compound & method & remark & result \\
\hline
lone In adatom at a square-microfaceted A step on Os(0001) & RPBE & the same calculation in r2SCAN+rVV10 missed its lab check on barriers & hopping barrier on the upper terrace 0.034 eV; hopping barrier along the step's foot 0.388 eV; barrier for descending the step by a hop, from its upper edge 0.146 eV; Ehrlich-Schwoebel barrier by a hop (descent saddle less terrace saddle) 0.113 eV \\
a single Al adatom at a close-packed step of Ir(100) & RPBE & the same calculation in r2SCAN+rVV10 missed its lab check on barriers & hopping barrier on the upper terrace 1.035 eV; hopping barrier along the step's foot 0.731 eV; barrier for descending the step by a hop, from its upper edge 1.258 eV; Ehrlich-Schwoebel barrier by a hop (descent saddle less terrace saddle) 0.280 eV; barrier for descending the step by exchange, from its upper edge 1.467 eV; Ehrlich-Schwoebel barrier by exchange (descent saddle less terrace saddle) 0.489 eV \\
lone Mg adatom at a square-microfaceted A step on Ag(111) & RPBE & the same calculation in r2SCAN+rVV10 missed its lab check on barriers & hopping barrier on the upper terrace 0.035 eV; hopping barrier along the step's foot 0.225 eV; barrier for descending the step by a hop, from its upper edge 0.244 eV; Ehrlich-Schwoebel barrier by a hop (descent saddle less terrace saddle) 0.226 eV; barrier for descending the step by exchange, from its upper edge 0.148 eV; Ehrlich-Schwoebel barrier by exchange (descent saddle less terrace saddle) 0.130 eV \\
In adatom at a close-packed Au(100) step & GGA-PBEsol & the same calculation in r2SCAN+rVV10 missed its lab check on barriers & hopping barrier on the upper terrace 0.470 eV; hopping barrier along the step's foot 0.321 eV; barrier for descending the step by a hop, from its upper edge 0.540 eV; Ehrlich-Schwoebel barrier by a hop (descent saddle less terrace saddle) 0.109 eV; barrier for descending the step by exchange, from its upper edge 0.520 eV; Ehrlich-Schwoebel barrier by exchange (descent saddle less terrace saddle) 0.090 eV \\
single cobalt adatom at the B-type step edge, with its triangular microfacet, on nickel (111) & r2SCAN+rVV10 & this method missed its lab check on barriers; the adatom is metastable, as it's lower once it enters or rearranges the surface & hopping barrier on the upper terrace 0.078 eV; barrier for descending the step by a hop, from its upper edge 0.743 eV; Ehrlich-Schwoebel barrier by a hop (descent saddle less terrace saddle) 0.663 eV; barrier for descending the step by exchange, from its upper edge 0.315 eV; Ehrlich-Schwoebel barrier by exchange (descent saddle less terrace saddle) 0.236 eV \\
Fe adatom at a close-packed Rh(100) step & RPBE & the same calculation in r2SCAN+rVV10 missed its lab check on barriers & hopping barrier on the upper terrace 0.825 eV; hopping barrier along the step's foot 0.622 eV; barrier for descending the step by a hop, from its upper edge 1.111 eV; Ehrlich-Schwoebel barrier by a hop (descent saddle less terrace saddle) 0.407 eV; barrier for descending the step by exchange, from its upper edge 0.929 eV; Ehrlich-Schwoebel barrier by exchange (descent saddle less terrace saddle) 0.224 eV \\
a single In adatom at a B step (with a triangular microfacet) of Pt(111) & GGA-PBEsol & the same calculation in r2SCAN+rVV10 missed its lab check on barriers & hopping barrier on the upper terrace 0.119 eV; hopping barrier along the step's foot 0.296 eV; barrier for descending the step by a hop, from its upper edge 0.220 eV; Ehrlich-Schwoebel barrier by a hop (descent saddle less terrace saddle) 0.159 eV; barrier for descending the step by exchange, from its upper edge 0.829 eV; Ehrlich-Schwoebel barrier by exchange (descent saddle less terrace saddle) 0.768 eV \\
Cu adatom at a close-packed Nb(110) step & RPBE & the same calculation in r2SCAN+rVV10 missed its lab check on barriers; the slab's magnetism may be an artefact & hopping barrier on the upper terrace 0.251 eV; hopping barrier along the step's foot 0.291 eV; barrier for descending the step by a hop, from its upper edge 0.482 eV; Ehrlich-Schwoebel barrier by a hop (descent saddle less terrace saddle) 0.333 eV; barrier for descending the step by exchange, from its upper edge 0.862 eV; Ehrlich-Schwoebel barrier by exchange (descent saddle less terrace saddle) 0.712 eV \\
a single Al adatom at a B step (with a triangular microfacet), with Ag in every second site of its edge, of Al(111) & RPBE & the same calculation in r2SCAN+rVV10 missed its lab check on barriers; the adatom is metastable, as it's lower once it enters or rearranges the surface; the added element's arrangement is assumed & hopping barrier on the upper terrace 0.124 eV; hopping barrier along the step's foot 0.324 eV; barrier for descending the step by a hop, from its upper edge 0.308 eV; Ehrlich-Schwoebel barrier by a hop (descent saddle less terrace saddle) 0.313 eV; barrier for descending the step by exchange, from its upper edge 0.117 eV; Ehrlich-Schwoebel barrier by exchange (descent saddle less terrace saddle) 0.122 eV \\
single tin adatom at the B-type step edge, with its triangular microfacet, on palladium (111) & r2SCAN+rVV10 & this method missed its lab check on barriers; the slab's magnetism may be an artefact & hopping barrier on the upper terrace 0.143 eV; hopping barrier along the step's foot 0.475 eV; barrier for descending the step by a hop, from its upper edge 0.712 eV; Ehrlich-Schwoebel barrier by a hop (descent saddle less terrace saddle) 0.657 eV; barrier for descending the step by exchange, from its upper edge 0.212 eV; Ehrlich-Schwoebel barrier by exchange (descent saddle less terrace saddle) 0.157 eV \\
Mo adatom at a close-packed V(110) step & RPBE & the same calculation in r2SCAN+rVV10 missed its lab check on barriers; the adatom is metastable, as it's lower once it enters or rearranges the surface & hopping barrier on the upper terrace 0.225 eV; hopping barrier along the step's foot 0.249 eV; barrier for descending the step by a hop, from its upper edge 1.479 eV; Ehrlich-Schwoebel barrier by a hop (descent saddle less terrace saddle) 1.308 eV; barrier for descending the step by exchange, from its upper edge 0.094 eV; Ehrlich-Schwoebel barrier by exchange (descent saddle less terrace saddle) -0.078 eV \\
single gold adatom at the B-type step edge, with its triangular microfacet, on ruthenium (0001) & RPBE & the same calculation in r2SCAN+rVV10 missed its lab check on barriers & hopping barrier on the upper terrace 0.098 eV; hopping barrier along the step's foot 0.384 eV; barrier for descending the step by a hop, from its upper edge 0.307 eV; Ehrlich-Schwoebel barrier by a hop (descent saddle less terrace saddle) 0.213 eV \\